Simulation summary

crystal & space group & system & experimental value & theory & remark & result \\
\hline
rhombohedral indium sesquioxide & - & Re atom occupying an In lattice site, 1 out of 16 & undoped In2O3 (corundum (α), R-3c): optical gap = 3.7 eV & HSE06 & doubtful: the moment doesn't fit the electron count, so bands are partly filled on this k-mesh & theoretical largest energy gap near the Fermi level 1.641 eV; theoretical gap between the highest occupied and lowest unoccupied levels 0.000 eV; total spin moment per cell 3 μB; largest on-site spin moment 2.609 μB \\
lanthanum zirconium oxide & Fd$\bar{3}$m, cubic & Se atom occupying an O lattice site (next to 4 La), 1 out of 28 & - & r²SCAN & - & theoretical largest energy gap near the Fermi level 4.331 eV; theoretical gap between the highest occupied and lowest unoccupied levels 4.331 eV \\